DFT results

When the band of the Si-O stretch of OH bonded to Si (mixed with the motion of the slab's own bonds; bend of OH bonded to Si; the higher in wavenumber of 2 such; 6 modes per cell) at the reacting site after the step O-H* + MoOCl4 → O-MoOCl3* + HCl on α-cristobalite SiO$_2$(101) with a single-silanol density of 4.9 nm⁻² (1.6 nm² cell) is calculated with DFT-PBEsol (remark: not checked against measurements; the product may have lower forms; rough, from few k-points), the infrared intensity per cell, sum of the two in-plane polarizations is 530 km/mol.

When the band of the O-H stretch of OH bonded to Ge (3 modes per cell) at the reacting site before the step O-H* + Hf(NEtMe)4 → O-Hf(NEtMe)3* + HNEtMe on (2×1)-reconstructed Ge(100) surface with each dimer capped by one OH and one H and all OH on the same side of the row (1.3 nm² cell) is calculated with r2SCAN+rVV10 (remark: not checked against measurements), the out-of-plane IR intensity per cell is 51 km/mol.

When the band of the symmetric B-Cl stretch of Cl bonded to B (mixed with the motion of the slab's own bonds; Si-B stretch of B bonded to two Cl and Si; the lower in wavenumber of 2 such; one mode per cell) at the reacting site after the step BCl3(g) → BCl2* + Cl* (at two bonded surface atoms (bare Si and bare Si)) on Si(110) slab with H atoms on the remaining surface sites (1.3 nm² cell) is calculated with DFT-PBEsol (remark: not checked against measurements; the product may have lower forms; less sure, as it couples to atoms that were held; rough, from few k-points), the infrared intensity per cell, sum of the two in-plane polarizations is 0.6 km/mol.

We ran r2SCAN+rVV10 on the band of the symmetric C-H stretch of CH3 bonded to N (mixed with the C-H stretch of CH2 bonded to C and N; one mode per cell) at the reacting site before the step N-Hf(NH2)(NEtMe)2* + NH3 → N-Hf(NH2)2(NEtMe)* + HNEtMe (earlier: Hf(NEtMe)4 binds at N-H and loses NEtMe as HNEtMe, then NH3 replaces the grafted group's NEtMe with NH2, releasing HNEtMe) on β-Si$_3$N$_4$(0001) with NH$_2$ and NH coverages of 6.0 and 6.0 nm⁻² (1.5 nm² cell) (remark: not checked against measurements) and found that its out-of-plane IR intensity per cell is 110 km/mol.